DFT results

O-deficient site (V_O) with added S close to the a-HfO2/a-InGaZn4O7 interface, in the amorphous HfO2, 0.2 Å away from interface 1 | HISS (remark: one site in one model; a metastable level in HSE06; the defect moves or rebonds away from this site; includes a wider rearrangement of the stack; an unsure charge correction; its depth differs with its charge; the same calculation in HSE06 missed its lab check) | ε(+5/+4) − E_VBM, a-InGaZn4O7 2.04 eV